{"formula": "Sb2Se2Te", "sg": "R-3m, no. 166", "xc": "HSEsol", "computed band gap [eV]": 0.36}